Calculated properties

crystal & symmetry & case & functional & remark & result \\
\hline
Sn$_3$Ge$_7$C$_2$ & Cm & - & r2SCAN & - & heat of formation 0.50 eV per atom \\
Co$_2$VSi$_2$ & I4/mmm & - & PBEsol & - & density of states within about 0.2 eV of the Fermi energy 0.705 states/eV per atom; arithmetic mean of the Voigt and Reuss shear moduli 81.68 GPa; Hill Young's modulus E$_H$ 216.3 GPa; elastic tensor component C$_{11}$ 289.5 GPa; elastic tensor component C$_{12}$ 156.0 GPa; elastic tensor component C$_{13}$ 147.9 GPa \\
SrCu$_3$Ge$_4$O$_{12}$ & Im$\bar{3}$ & - & LDA & doubtful & direction-averaged hole mass m$_h$ (harmonic mean) 4.617 m0 \\
AuBiTe & C2/c & (001) in-plane biaxial strain of +2.4% & HSE06 & - & atomic volume 30.7 A^3/atom \\